DFT results

r²SCAN gives the Ni-Rh-Al compound NiRhAl2 (space group Pmma) a V/N of 12.6 Å3/atom. r²SCAN+U+rVV10 gives potassium yttrium vanadium bromide (KYVBr6) (space group P-31c) a V atomic magnetic moment μ(V) of 2.60 μ_B. r²SCAN+rVV10 shifted to the HSE06 gap predicts that C14H12CdN8S2 (space group P-1) has a n (λ = 589 nm, E at 56° to c) of 1.70, a refractive index at 589 nm in a direction 31° from the b axis of 1.80 and a principal refractive index at 589 nm (23° from a) of 2.30. r²SCAN + spin-orbit coupling predicts that CaSb2F12 (space group P-1) has a spin splitting of the valence band of 0.00 meV, a valence-band spin-splitting constant of 0.00 eV Å, a conduction-band spin splitting of 0.00 meV and a SOC-induced spin-splitting parameter α (conduction band) of 0.00 eV Å. r²SCAN predicts that Rh4GeAs3 (space group Pm) has an elastic stiffness constant C11 of 284 GPa, an elastic stiffness constant C12 of 151 GPa, an elastic stiffness constant C13 of 124 GPa, an elastic stiffness constant C22 of 235 GPa, an elastic stiffness constant C23 of 133 GPa and an elastic stiffness constant C33 of 251 GPa. r²SCAN predicts that the La-Sc-Ag compound La2ScAg (space group Imm2) has a theoretical band gap of 0.00 eV. r²SCAN gives ThZn4Ga3 (space group P4/mmm) an average QTAIM charge of Th of 1.68 e, an average QTAIM charge of Zn of -0.04 e and an average QTAIM charge of Ga of -0.51 e. r²SCAN gives recoil-free γ-ray resonance absorption by tin-119 in La-Ag-Sn compound La8AgSn2 (space group C2/m) a Sn IS vs. CaSnO3 or SnO2 of 1.84 mm/s, a tin quadrupole splitting Δ of -0.39 mm/s, an EFG tensor eigenvalue Vzz for Sn of 4.54 ×10²¹ V/m² and an EFG asymmetry (Sn) of 0.46.